DFT results

amorphous SiO2 surface with 4.1 fluorine atoms per square nanometer, etch step (*O)SiF3 + CHF3(g) → *OCHF2 + SiF4(g) (CHF3 breaking the last Si-O back bond; once the site has reacted with 2 HF), at the Si that starts bonded to F at 1.56, F at 1.57, F at 1.57 and O at 1.60 Å, whose 1.60 Å bond breaks, 1.45 nm² cell by HSE06-D3(BJ)//r2SCAN+rVV10 (remark: not checked against measurements; one patch of a glass that a learned potential made; one site of one small amorphous model; the surface is metastable, as it has a lower form) -> adsorption energy before reaction (negative if bound) -0.25 eV, reaction energy (from the separated reactants to the separated products) 0.15 eV, reaction energy (from the separated reactants to the separated products, at the best site found) 0.03 eV, reaction energy (from the separated reactants to the adsorbed products, before desorption) -0.12 eV
H/Ge(110) surface, H-covered everywhere but the reaction site, reaction In(CH3)3(g) → In(CH3)2* + CH3* (dissociative adsorption) at two bonded surface atoms (bare Ge and bare Ge), 1.36 nm² cell by HSE06-D3(BJ)//r2SCAN+rVV10 with a ωB97M-V cluster correction (remark: not checked against measurements) -> adsorption energy before reaction (negative if bound) -0.79 eV, reaction energy (from the separated reactants to the product) -2.60 eV
bare α-Al2O3(0001), reaction Ta(NMe2)5 → Ta(NMe2)4* + NMe2* (dissociative adsorption), 1.37 nm² cell by RPBE//r2SCAN+rVV10 (remark: not checked against measurements) -> adsorption energy before reaction (negative if bound) 0.24 eV, reaction energy (from the separated reactants to the product) -1.17 eV, reaction energy (from the separated reactants to the product, at the best site found) -1.19 eV
β-Si3N4(0001) slab covered with 6.0 F/nm² and 6.0 NH/nm², etch step (*N)2(*NH)SiF + FNO(g) → (*N)2SiF2 + *NH(NO) (FNO breaking the Si-N back bond (to *NH)), 1.50 nm² cell by HSE06-D3(BJ)//r2SCAN+rVV10 with a ωB97M-V cluster correction (remark: not checked against measurements) -> adsorption energy before reaction (negative if bound) -0.26 eV, reaction energy (from the separated reactants to the product) 0.79 eV